Computed values

- Y2Cu(SO4)2(TeO3)2 [P-1]: r2SCAN+U largest atom-resolved magnetic moment 0.72 μ_B, magnetization 0.00 T, energy advantage of parallel spin alignment over the best alternative arrangement -2 meV per magnetic atom
- WFe2Zn [Fm-3m]: DFT-r2SCAN largest atom-resolved magnetic moment 2.41 μ_B, magnetization 0.00 T, modulus of the electron spin polarization P(EF) 0.00 %, energy advantage of parallel spin alignment over the best alternative arrangement -315 meV per magnetic atom
- Ge5O4Rb20 [I222, #23]: DFT-r2SCAN largest atom-resolved magnetic moment 0.05 μ_B, magnetization 0.01 T, modulus of the electron spin polarization P(EF) 5 %
- Rb2RuAs2 [Fd-3m]: DFT-r2SCAN largest atom-resolved magnetic moment 0.59 μ_B, magnetization 0.13 T, modulus of the electron spin polarization P(EF) 25 %, energy advantage of parallel spin alignment over the best alternative arrangement 38.8 meV per magnetic atom
- ScFeCo4ZnGa [I41md]: DFT-PBEsol largest atom-resolved magnetic moment 2.55 μ_B, magnetization 0.53 T, modulus of the electron spin polarization P(EF) 26 %, energy advantage of parallel spin alignment over the best alternative arrangement 19 meV per magnetic atom
- ε-iron monosilicide [P213, #198]: DFT-r2SCAN (remark: the magnetic order is undecided) largest atom-resolved magnetic moment 1.50 μ_B, magnetization 0.00 T, modulus of the electron spin polarization P(EF) 0.00 %, energy advantage of parallel spin alignment over the best alternative arrangement -1.9 meV per magnetic atom [observed: FeSi (phase not stated): saturation moment per atom = 0.1 μB (5 K, disordered alloy, per Fe atom, magnetisation measurements)]
- Al2B11O33ScV8 [R32, #155]: DFT-r2SCAN (remark: the magnetic order is undecided) largest atom-resolved magnetic moment 1.59 μ_B, magnetization 0.38 T, energy advantage of parallel spin alignment over the best alternative arrangement 0.0 meV per magnetic atom
- Cd3InNi2O6 [C2/m, #12]: DFT-r2SCAN largest atom-resolved magnetic moment 1.56 μ_B, magnetization 0.29 T, modulus of the electron spin polarization P(EF) 70 %, energy advantage of parallel spin alignment over the best alternative arrangement 5 meV per magnetic atom
- SrOsO3 [Pnma]: DFT-r2SCAN largest atom-resolved magnetic moment 0.99 μ_B, magnetization 0.38 T, modulus of the electron spin polarization P(EF) 93 %, energy advantage of parallel spin alignment over the best alternative arrangement 45 meV per magnetic atom
- FGe4H5Rh4Sr4Th [I-4m2, #119]: DFT-r2SCAN largest atom-resolved magnetic moment 0.10 μ_B, magnetization 0.02 T, modulus of the electron spin polarization P(EF) 6 %
- CrGeO5Y [Pbam, #55]: r2SCAN+U largest atom-resolved magnetic moment 2.37 μ_B, magnetization 0.00 T, energy advantage of parallel spin alignment over the best alternative arrangement -38 meV per magnetic atom
- CrFe3Si4 [P21, #4]: DFT-r2SCAN (remark: the magnetic order is undecided) largest atom-resolved magnetic moment 1.51 μ_B, magnetization 0.61 T, modulus of the electron spin polarization P(EF) 14 %, energy advantage of parallel spin alignment over the best alternative arrangement 1 meV per magnetic atom